## rutile magnesium fluoride (space group P42/mnm), iron interstitial (Fe_i)
r²SCAN results
iron Bader net charge at a total defect charge of +3: 2.09 e
iron Bader net charge at a total defect charge of +2: 1.54 e
iron Bader net charge at a total defect charge of +1: 0.82 e

## rhombohedral Bi2Te3 (space group R-3m), Fe on Bi's site
r²SCAN+rVV10 results
iron Bader net charge at a total defect charge of 0: 0.88 e
iron Bader net charge at a total defect charge of -1: 0.80 e